Within ωB97M-V//ωB97X-D3(BJ), cleavage of free CrO$_{2}$F⁺ into CrOF and O with the charge retained on the O fragment (remark: not checked against measurements; the double hybrid and the other functionals disagree; unsure, as CCSD(T) disagrees) is found to have a dissociation energy at 0 K of 6.83 eV. Within scalar-relativistic ωB97M-V, an isolated pair of neutral Cl and Cd atoms (lowest electronic state found, head-on collision, by centre-of-mass energy) (remark: not checked against measurements) is found to have a distance of closest approach (at 1000 eV) of 0.573 Å and a distance of closest approach (at 3000 eV) of 0.3886 Å. Within r2SCAN, a chromium-on-boron substitution in zinc-blende BP (No. 216) is found to have a Bader charge of the Cr atom (defect charge +1) of 0.95 e and a Bader charge of the Cr atom (defect charge 0) of 0.92 e. Within r2SCAN+rVV10, a single Cu adatom on Pb-substituted W(110) (Pb in 1/4 of the top layer) (remark: this method missed its lab check on metal adatoms; the added element's arrangement is assumed) is found to have an adsorption energy from the free atom (negative if bound) of -3.591 eV. the reaction IrF6* → IrF5* + F* on Ir(111) precovered with 7.8 Si per nm² (1.03 nm² cell) was studied in harmonic transition-state theory on optB88-vdW//rev-vdW-DF2 (remark: the same calculation in rev-vdW-DF2 missed its lab check on clean surfaces' barriers; the surface itself rearranges; may be too fast, as any rise to the separated fragments isn't counted; further bonds break past the saddle), where its log10 of the reaction probability per collision from the gas (300 °C) equals 0.0. Within HSE06, tetragonal (P42/nmc) ZrO$_{2}$ doped with 12.5 cation% Ce clustered on neighboring cation sites (fully relaxed Zr$_{28}$Ce$_{4}$O$_{64}$ supercell) (remark: not checked against measurements) is found to have a shortest edge of the pseudocubic cell of 5.117 Å, a middle edge of the pseudocubic cell of 5.117 Å and a longest edge of the pseudocubic cell of 5.239 Å. An In atom (bonded to 4 O; to 5 O without the defect; 2.72 Å from the defect) at interstitial H (charge -1; as H on metal; nearest metals In at 1.9 Å, In at 1.9 Å, In at 2.7 Å, In at 2.7 Å and In at 3.4 Å) in glassy In$_{2}$O$_{3}$ was studied in r2SCAN (remark: not checked against measurements; a learned potential made the glass; usually not the lowest form at this charge; includes a lasting rearrangement of the glass; without the cell's charged background, about 0.2 eV higher per unit of positive charge; with the core hole its sign may differ), where its initial-state In 1s binding-energy shift (relative to its element's mean in the defect-free film) equals 0.30 eV and its initial-state In 1s binding-energy shift (relative to the same atom without the defect) equals 0.20 eV. Within HISS, V_O with 2 added H near the a-Al$_{2}$O$_{3}$/a-InGaZn$_{4}$O$_{7}$ interface (distance from interface 1 into the amorphous Al$_{2}$O$_{3}$: 0.7 Å) (remark: one site in one model; one charge is only metastable; includes a wider rearrangement of the stack; the same calculation in HSE06 missed its lab check) is found to have a transition level above valence band of amorphous InGaZn4O7 (+2/+1) of 7.12 eV and a transition level above valence band of amorphous InGaZn4O7 (+2/0) of 3.91 eV.